At the Boltzmann equation in PET-MAD (on a structure that the potential relaxed and DFT didn't) level, Li2NiF6 in P312 (temperature: 300) shows a phonon mean free path at 50% cumulative lattice thermal conductivity at 300 K (BTE, machine-learning potential) of 6.6 nm.
According to Boltzmann equation in PET-MAD (on a structure that the potential relaxed and DFT didn't), RbNa2Cu3P2 in R-3m (temperature: 300) has a phonon mean free path at 50% cumulative lattice thermal conductivity at 300 K (BTE, machine-learning potential) of 13.2 nm.
According to Boltzmann equation in PET-MAD (on a structure that the potential relaxed and DFT didn't), MgAs2O6 in P-31m (temperature: 300) has a phonon mean free path at 50% cumulative lattice thermal conductivity at 300 K (BTE, machine-learning potential) of 40.2 nm.
According to Boltzmann equation in PET-MAD (on a structure that the potential relaxed and DFT didn't), Pt2ZrO6 in P-31m (temperature: 300, grain: 20) has a phonon mean free path at 50% cumulative lattice thermal conductivity at 300 K (BTE, machine-learning potential) of 67.1 nm and a mean LTC in 20 nm grains at 300 K from Boltzmann transport calculations using a machine-learned force field of 7 W/(m·K).
At the Boltzmann equation in PET-MAD (on a structure that the potential relaxed and DFT didn't) level, NaSr2AuO4 in P4/mmm (temperature: 300) shows a phonon mean free path at 50% cumulative lattice thermal conductivity at 300 K (BTE, machine-learning potential) of 10.9 nm.
At the Boltzmann equation in PET-MAD (on a structure that the potential relaxed and DFT didn't) level, KAsP2O8 in P-3 (temperature: 300) shows a phonon mean free path at 50% cumulative lattice thermal conductivity at 300 K (BTE, machine-learning potential) of 11.3 nm.
According to Boltzmann equation in PET-MAD (on a structure that the potential relaxed and DFT didn't), BaZn2N2 in P-3m1 (temperature: 300, grain: 50) has a phonon mean free path at 50% cumulative lattice thermal conductivity at 300 K (BTE, machine-learning potential) of 22.4 nm and a mean LTC in 50 nm grains at 300 K from Boltzmann transport calculations using a machine-learned force field of 2.4 W/(m·K).
According to Boltzmann equation in PET-OMat (on a structure that the potential relaxed and DFT didn't), FePS in P21/c (temperature: 300, grain: 50) has a phonon mean free path at 50% cumulative lattice thermal conductivity at 300 K (BTE, machine-learning potential) of 67.4 nm and a mean LTC in 50 nm grains at 300 K from Boltzmann transport calculations using a machine-learned force field of 22.9 W/(m·K).
At the Boltzmann equation in PET-MAD (on a structure that the potential relaxed and DFT didn't) level, La4O4TeSe in P4/mmm (temperature: 300) shows a phonon mean free path at 50% cumulative lattice thermal conductivity at 300 K (BTE, machine-learning potential) of 25.2 nm.
At the Boltzmann equation in PET-OMat, on a structure that the potential relaxed and DFT didn't level, UO3 in P-3m1 (temperature: 300) shows a phonon mean free path at 50% cumulative lattice thermal conductivity at 300 K (BTE, machine-learning potential) of 14.8 nm.